Computed values

[PBE0-D3(BJ)//ωB97X-D3(BJ)] electron ionization of gaseous GeF3(NH2) with neutral loss of GeF3 to leave NH2⁺ and 2 free electrons (remark: not checked against measurements): thermochemical threshold at 0 K = 14.83 eV
[r2SCAN-D4//ωB97X-D3(BJ)] H⁻ formation from gas-phase OH by electron attachment with loss of atomic O (remark: not checked against measurements): thermochemical threshold at 0 K = 3.75 eV
[B2GP-PLYP-D3(BJ)//ωB97X-D3(BJ)] dissociative attachment process e + BClI → I + BCl⁻ in the gas phase (remark: not checked against measurements): thermochemical threshold at 0 K = 2.03 eV
[r2SCAN-D4//ωB97X-D3(BJ)] e + ZnCl(OCH2CF3) → OCH2CF3 + ZnCl+ + 2e (dissociative ionization, gas phase) (remark: not checked against measurements): thermochemical threshold at 0 K = 12.68 eV